Calculated properties

1. monoclinic Ge3Sb2Se6 (Cm), Si_{Sb} center (site 1 of 2), 1 out of 6: rVV10 N(E) within ~0.4 eV of E_F 0.149 states/eV per atom
2. tetragonal ZrNbO4 (P-4m2), neutral Zr_{Nb} center, calculated in a cell of 24 atoms: r2SCAN N(E) within ~0.4 eV of E_F 0.408 states/eV per atom
3. orthorhombic Ag2Ta2S3Te3 (Amm2), As_{S} center (3-fold site), with 11.1% arsenic: PBE N(E) within ~0.4 eV of E_F 0.232 states/eV per atom
4. beta′-AgZn: PBEsol (remark: doubtful) N(E) within ~0.4 eV of E_F 0.242 states/eV per atom
5. L12 FePd3 (Pm-3m): PBE N(E) within ~0.4 eV of E_F 1.034 states/eV per atom, DOS spin polarization near E_F -46.49 %, largest local magnetic moment (spin contribution) 3.293 Bohr magnetons; vs measured: ordered moment 2.72 μB (Cu3Au type, for Fe, ordered state)
6. Pt2AgZn (Pmmm), under +1% of biaxial strain in the (100) plane ({100} on the underlying tetragonal axes): r2SCAN N(E) within ~0.4 eV of E_F 0.337 states/eV per atom
7. trigonal PtPd3Te4Se4 (P3m1), Cl_{Se} center (site 2 of 4), 1 out of 12: PBE N(E) within ~0.4 eV of E_F 0.423 states/eV per atom
8. Ni: PBEsol (remark: doubtful: the average over energy may be far from the value at the Fermi level itself, and can even change the other way) N(E) within ~0.4 eV of E_F 1.508 states/eV per atom